Computed values

DFT (r2SCAN) run on InGaZnO4 (amorphous, quench rate = 3 K/ps), O atom (bonded to 2 In, 1 Ga and 1 Zn; 3.55 Å from the defect) at interstitial H (charge -1; as a hydroxyl; nearest metals Ga at 2.4 Å, Zn at 2.6 Å, Ga at 2.6 Å, In at 2.7 Å and In at 2.9 Å) (remark: not checked against measurements; a learned potential made the glass; metals trap two of the electrons, and in HSE06 such forms are almost never as stable as charge +1; includes a lasting rearrangement of the glass; without the cell's charged background, about 0.2 eV higher per unit of positive charge; with the core hole its sign may differ) finished: initial-state O 1s binding-energy shift (relative to its element's mean in the defect-free film) = -0.29 eV, initial-state O 1s binding-energy shift (relative to the same atom without the defect) = -0.21 eV